Computed values

DFT-HSE06 gives Pd_Si in β-N4Si3 in P6_3/m, hexagonal (net spin moment: 3 μB for charge -1, 2 μB for charge -2) (remark: the spin is unsure; from an extrapolated curve; such barriers missed their lab check, and real ones can be far lower) an E_b,n (classical, CC diagram, q = -1 before capture) of 2.35 eV and a ΔE_b for hole capture, q = -2 (classical, from potential energy curves along the configuration coordinate) of 1.65 eV.